First-principles data

formula & space group & system & theory & remark & defect formation enthalpy ΔHf [eV] \\
\hline
La2Rh3ZnSi4 & P-4m2 & neutral Zn-on-Si antisite (ZnSi) (site 1 of 3), 40-atom cell, from the pure elements & HSE06 & doubtful: it includes the strain energy of another functional's geometry & 1.2 \\
CaPb4S5 & Immm & neutral Ca-on-Pb antisite (CaPb) (site 2 of 2), 30-atom cell, from the pure elements & r2SCAN & - & -3.5 \\
In3N2As & Cm & neutral In-site vacancy (VIn) (site 6 of 6), 36-atom cell, from the pure elements & r2SCAN & - & 2.1 \\
FeCoSn4 & I422 & neutral Sn-on-Fe antisite, 24-atom cell, from the pure elements & BEEF-vdW & doubtful: it includes the strain energy of another functional's geometry & 2.1 \\
NbW3S5Se3 & P3m1 & neutral S-site vacancy (VS) (site 2 of 5), 36-atom cell, from the pure elements & GAM & doubtful: it includes the strain energy of another functional's geometry & 2.7 \\
LaZn5Ga7 & C2 & neutral Ga-site vacancy (VGa) (next to 5 Ga, 2 La and 5 Zn), 26-atom cell, from the pure elements & vdW-DF2 & doubtful: it includes the strain energy of another functional's geometry & -1.3 \\
Ti2Ru3Ni2Al3 & P4mm & neutral Ti-site vacancy (VTi) (next to 1 Al, 8 Ru and 5 Ti), 40-atom cell, from the pure elements & HSE06 & doubtful: it includes the strain energy of another functional's geometry & 5.2 \\
ordered GaSe0.375S0.625 & P3m1 & neutral Se-site vacancy (VSe) (site 2 of 3), 48-atom cell, from the pure elements & LDA & doubtful: it includes the strain energy of another functional's geometry & 2.6 \\
KNaAl2Si2 & P4mm & neutral Na-site vacancy (VNa), 48-atom cell, from the pure elements & r2SCAN+D4 & - & 0.9 \\
ZrNb5N6 & R32 & neutral Zr-site vacancy (VZr), 48-atom cell, from the pure elements & SevenNet-l3i5 (machine-learned potential) & - & 3.5 \\
Ga2STe2 & Imm2 & neutral S interstitial, 35-atom cell, from the pure elements & PBEsol & - & 0.9 \\
MgZn2O3 & Pm & neutral O-site vacancy (VO) (site 2 of 6), 24-atom cell, from the pure elements & LDA & doubtful: it includes the strain energy of another functional's geometry & 4.7 \\
SrPbTi2O6 & C2/m & neutral Ti-site vacancy (VTi) (site 2 of 2), 40-atom cell, from the pure elements & HSE06 & doubtful: it includes the strain energy of another functional's geometry & 11.6 \\
ordered In0.25Ga0.75As & P3m1 & neutral Ga-site vacancy (VGa) (site 2 of 3), 32-atom cell, from the pure elements & PET-MAD-S 1.6 (machine-learned potential) & - & 3.6 \\
Nb2TiSiC4 & P3m1 & neutral Nb-site vacancy (VNb) (site 1 of 2), 32-atom cell, from the pure elements & MACE-MPA-0 (machine-learned potential) & - & 4.6 \\
ordered Sc1.5Al0.5N & P6_3/mmc & neutral N-site vacancy (VN), 48-atom cell, from the pure elements & PBEsol & - & 4.6 \\
SrIrCuO5 & C2/c & neutral O-site vacancy (VO) (site 2 of 3), 32-atom cell, from the pure elements & PBEsol & doubtful & 2.0 \\
MgPd4In3 & I4/mmm & neutral Pd-on-In antisite (PdIn) (8-fold site), 32-atom cell, from the pure elements & MS-B86bl & doubtful: it includes the strain energy of another functional's geometry & 0.8 \\
BiRu2AlO6 & R3 & neutral Ru-site vacancy (VRu) (site 2 of 2), 40-atom cell, from the pure elements & r2SCAN & - & -1.7 \\
GaAl5P3As3 & Pmm2 & neutral As-site vacancy (VAs) (site 1 of 3), 24-atom cell, from the pure elements & HSE06 & doubtful: it includes the strain energy of another functional's geometry & 4.4 \\
BaPtBiO6 & P312 & neutral Pt interstitial, 27-atom cell, from the pure elements & optB86b-vdW & doubtful: it includes the strain energy of another functional's geometry & -1.1 \\
La3Y3ScSe8 & R-3m & neutral La-site vacancy (VLa), 30-atom cell, from the pure elements & HSE06 & doubtful: it includes the strain energy of another functional's geometry & 1.5 \\
ThPtIn & P-62m & neutral Pt-on-Th antisite (PtTh), 27-atom cell, from the pure elements & mBEEF & doubtful: it includes the strain energy of another functional's geometry & 2.4 \\
Ga2NAs & Cm & neutral Ga-site vacancy (VGa) (next to 2 As and 2 N), 32-atom cell, from the pure elements & r2SCAN & - & 1.3 \\